According to PET-OMat-S (machine-learned potential), Nb4Ta4C5P3 (Cm) has a K0 of 208 GPa.